DFT results

At the r2SCAN+rVV10 with HSE06 band edges level, a MnO2 (110) (P42/mnm)/ZnCN2 (110) (I-42d) stack shows a valence-band offset (MnO2 minus ZnCN2) of -0.533 eV and a conduction-band offset (MnO2 minus ZnCN2) of -3.68 eV.

According to r2SCAN+rVV10 with HSE06 band edges, a GeTe (100) (Fm-3m)/K2UO4 (001) (I4/mmm) stack has a valence-band offset (GeTe minus K2UO4) of 1.12 eV and a conduction-band offset (GeTe minus K2UO4) of -1.88 eV.

At the r2SCAN+rVV10 with HSE06 band edges level, a KMgF3 (100) (Pm-3m)/SrTiO3 (100) (Pm-3m) stack shows a valence-band offset (KMgF3 minus SrTiO3) of -3.92 eV and a conduction-band offset (KMgF3 minus SrTiO3) of 2.55 eV.

At the r2SCAN+rVV10 with HSE06 band edges level, a MgMoN2 (0001) (P63/mmc)/Sr4As2O (001) (I4/mmm) stack shows a valence-band offset (MgMoN2 minus Sr4As2O) of 1.68 eV and a conduction-band offset (MgMoN2 minus Sr4As2O) of 1.21 eV.

At the r2SCAN+rVV10 with HSE06 band edges level, a Cu2MgSiS4 (110) (Pmn21)/AgScO2 (01-12) (R-3m) stack shows a valence-band offset (Cu2MgSiS4 minus AgScO2) of 1.35 eV and a conduction-band offset (Cu2MgSiS4 minus AgScO2) of 0.940 eV.

At the r2SCAN+rVV10 with HSE06 band edges level, a Pb3O4 (100) (Pbam)/BaSnO3 (110) (Pm-3m) stack shows a valence-band offset (Pb3O4 minus BaSnO3) of 1.19 eV and a conduction-band offset (Pb3O4 minus BaSnO3) of 0.349 eV.

According to r2SCAN+rVV10 with HSE06 band edges, a SnO2 (101) (P42/mnm)/RbDyO2 (0001) (R-3m) stack (remark: 4f levels left out) has a valence-band offset (SnO2 minus RbDyO2) of -2.23 eV and a conduction-band offset (SnO2 minus RbDyO2) of -4.41 eV.

According to r2SCAN+rVV10 with HSE06 band edges, a MgAl2Se4 (0001) (R-3m)/GaAs (111)A (F-43m) stack, fit 2 has a valence-band offset (MgAl2Se4 minus GaAs) of -1.51 eV and a conduction-band offset (MgAl2Se4 minus GaAs) of -0.855 eV.

At the r2SCAN+rVV10 with HSE06 band edges level, a BaSnO3 (100) (Pm-3m)/CsO (011) (Immm) stack shows a valence-band offset (BaSnO3 minus CsO) of -2.28 eV and a conduction-band offset (BaSnO3 minus CsO) of -2.92 eV.

At the r2SCAN+rVV10 with HSE06 band edges level, a LiRhO2 (0001) (R-3m)/BiVO4 (110) (C2/c) stack, fit 2 shows a valence-band offset (LiRhO2 minus BiVO4) of 1.25 eV and a conduction-band offset (LiRhO2 minus BiVO4) of 1.50 eV.

According to r2SCAN+rVV10 with HSE06 band edges, a ScF3 (100) (Pm-3m)/FeP2 (101) (Pnnm) stack has a valence-band offset (ScF3 minus FeP2) of -6.05 eV and a conduction-band offset (ScF3 minus FeP2) of 1.13 eV.

According to r2SCAN+rVV10 with HSE06 band edges, a CaF2 (111) (Fm-3m)/Lu2Si2O7 (110) (C2/m) stack has a valence-band offset (CaF2 minus Lu2Si2O7) of -2.19 eV and a conduction-band offset (CaF2 minus Lu2Si2O7) of 0.578 eV.